DFT results

Formula & Symmetry & System & measured & Theory & Remark & Result \\
\hline
hexagonal-diamond germanium & No. 194 & initial structure: lonsdaleite & - & r2SCAN & doubtful: the gap is so narrow that the bands may be crossed or inverted & calculated smallest valence-to-conduction band gap at the same k-point 0.079 eV \\
zinc-blende cadmium selenide & - & - & CdSe (α, P63mc): formation enthalpy -0.74157 eV/atom (298 K) & PBEsol & - & formation energy -0.56 eV per atom \\